DFT results

We ran transition-state theory on PBEsol on a single In adatom at an A step (with a square microfacet) of Hf(0001) (remark: the same calculation in r2SCAN+rVV10 missed its lab check on barriers) and found that its rate constant k(25 °C) per path for hops along the step's lower edge is 1.1e+06 s⁻¹, its rate constant k(100 °C) per path for hops along the step's lower edge is 2.2e+07 s⁻¹, its rate constant k(250 °C) per path for hops along the step's lower edge is 6.4e+08 s⁻¹ and its rate constant k(400 °C) per path for hops along the step's lower edge is 4.1e+09 s⁻¹. When a single Ir adatom at an A step (with a square microfacet) of Ag(111) is calculated with transition-state theory on r²SCAN+rVV10 (remark: this method missed its lab check on barriers; the adatom is metastable, as it's lower once it enters or rearranges the surface), the rate constant k(25 °C) per path for hops along the step's lower edge is 150 s⁻¹, the rate constant k(100 °C) per path for hops along the step's lower edge is 17000 s⁻¹, the rate constant k(250 °C) per path for hops along the step's lower edge is 3.9e+06 s⁻¹ and the rate constant k(400 °C) per path for hops along the step's lower edge is 8e+07 s⁻¹.